Compound	Symmetry	Method	Remark	Enthalpy of formation [eV per atom]
orthorhombic ScMnGe	Pnma, No. 62	r²SCAN+rVV10	not the ground state; doubtful: it includes the strain energy of another functional's geometry	-0.71
Y2SnC	P63/mmc	TM	doubtful: it includes the strain energy of another functional's geometry	-0.67
Ca3CoC4	C2/m	r2SCAN	-	-0.20
tetragonal CoNiAgAl$_{3}$	I4/mmm, No. 139	LDA	doubtful: it includes the strain energy of another functional's geometry	-0.49
titanite-type CaGe$_{2}$O$_{5}$	C2/c, No. 15	WC	doubtful: it includes the strain energy of another functional's geometry	-2.14
Hf6Ga2Si	P4/mmm	PBEsol	-	0.03
trigonal MgCo$_{2}$F$_{6}$	P$\bar{3}$1m, No. 162	LDA	-	-2.60
cubic La$_{3}$Te$_{4}$	I$\bar{4}$3d, No. 220	r2SCAN	-	-1.86
monoclinic WSTe	Cm, No. 8	r2SCAN	doubtful: it includes the strain energy of another functional's geometry	-0.45
La2AgSi	Fm-3m	SG4	-	-0.45
Al2B3P4As	R3m	r2SCAN	-	-0.28
orthorhombic Fe$_{3}$C$_{2}$	Cmcm, No. 63	PBEsol	-	0.07